{"formula": "hexagonal xenon", "sg": "P6_3/mmc", "xc": "HSE06+BSE", "exciton binding energy (lowest direct state) [eV]": 1.534, "optical gap (lowest bright exciton) [eV]": 5.849, "real part of the complex refractive index at 589 nm with excitonic effects": 1.596, "lab value": "Xe (solid, Fm-3m): exciton binding energy 1 eV (single crystal, n=1 Frenkel exciton), refractive index 1.485 (at 589 nm, 80 K)"}
{"formula": "MnIrCoAl", "sg": "P4222", "xc": "hybrid DFT (HSE06)", "net spin moment [μ_B/atom]": 1.30}
{"formula": "tetragonal Ga3PBi2", "sg": "P4/mmm", "case": "on the lattice of In3PBi2", "xc": "hybrid DFT (HSE06)", "electronic density of states near the Fermi level (within about 0.2 eV) [states/eV per atom]": 0.471}
{"formula": "tetragonal CaLi2SiTe4", "sg": "I-42m", "xc": "PET-OMat-S (machine-learned potential)", "remark": "without LO-TO splitting", "highest optical phonon frequency at Γ [cm^-1]": 345}
{"formula": "tetragonal CdSc2Zr", "sg": "P4/mmm", "xc": "SevenNet-l3i5 (machine-learned potential)", "single-crystal elastic constant C44 [GPa]": 30.81, "Voigt-Reuss-Hill Poisson ratio ν_VRH": 0.331, "longitudinal wave velocity of the polycrystalline aggregate [km s⁻¹]": 3.831, "polycrystalline transverse sound velocity [km s⁻¹]": 1.927, "θD from elastic constants [K]": 224.8}
{"formula": "orthorhombic BaIrIn2", "sg": "Cmcm", "xc": "DFT (r2SCAN)", "largest In–ligand distance in the first coordination shell [angstrom]": 3.131}
{"formula": "tetragonal NaScSn2O6", "sg": "P4/mmm", "xc": "HSEsol", "computed electronic band gap [eV]": 3.15}
{"formula": "trigonal NaPbLaBr6", "sg": "P3", "xc": "MACE-MPA-0 (machine-learned potential)", "single-crystal elastic constant C44 [GPa]": 17.85, "Voigt-Reuss-Hill Poisson ratio ν_VRH": 0.306, "longitudinal wave velocity of the polycrystalline aggregate [km s⁻¹]": 2.937, "polycrystalline transverse sound velocity [km s⁻¹]": 1.552, "θD from elastic constants [K]": 166.8}
{"formula": "tetragonal Hf3VCo4", "sg": "P4/mmm", "case": "-1% biaxial strain in the (001) plane", "xc": "DFT (PBEsol)", "electronic density of states near the Fermi level (within about 0.2 eV) [states/eV per atom]": 1.208, "electron spin polarization in an energy window around EF [%]": 3.65, "largest on-site spin moment [μ_B]": 0.886, "E_strained − E_unstrained [meV atom⁻¹]": 1.330, "⟨σ∥⟩ (tension positive) [GPa]": -0.183}
{"formula": "tetragonal ordered In0.75Ga0.25Lu", "sg": "P4/mmm", "xc": "OFR2", "computed electronic band gap [eV]": 0.00}
{"formula": "hexagonal radium oxide", "sg": "P6_3/mmc", "xc": "hybrid DFT (HSE06)", "E_onset (α = 10 μm⁻¹) [eV]": 4.394, "reflectance at 589 nm [%]": 12.33, "refractive index n (λ = 589 nm)": 2.082, "extinction coefficient k at 589 nm": 0.000, "refractive index n (λ = 193 nm)": 2.387, "extinction coefficient k at 193 nm": 0.760}
{"formula": "trigonal SrCd2Bi2", "sg": "P-3m1", "xc": "DFT (LDA)", "electronic density of states near the Fermi level (within about 0.2 eV) [states/eV per atom]": 0.059, "Voigt–Reuss–Hill shear modulus [GPa]": 13.15, "Young's modulus E in the Hill approximation [GPa]": 35.89, "single-crystal elastic constant C11 [GPa]": 75.06, "single-crystal elastic constant C12 [GPa]": 34.51, "single-crystal elastic constant C13 [GPa]": 28.91}
{"formula": "monoclinic C6F4Br2", "sg": "P2_1/c", "xc": "HSE06+D3(BJ)", "computed electronic band gap [eV]": 4.40}
{"formula": "monoclinic CuSn2Sb3", "sg": "Cm", "case": "-1% biaxial strain in the (001) plane", "xc": "DFT (PBEsol)", "electronic density of states near the Fermi level (within about 0.4 eV) [states/eV per atom]": 0.239, "E_strained − E_unstrained [meV atom⁻¹]": 1.991, "⟨σ∥⟩ (tension positive) [GPa]": -0.975}
{"formula": "Mg4Ta2Ni3Pd3", "sg": "P4/mmm", "case": "on the lattice of Mg4Ta2Pd3Pt3", "xc": "rev-vdW-DF2", "electronic density of states near the Fermi level (within about 0.4 eV) [states/eV per atom]": 0.607}
{"formula": "Hg3SeTe2", "sg": "C2", "xc": "LC-ωPBE", "mean atomic volume [Å³/atom]": 30.3}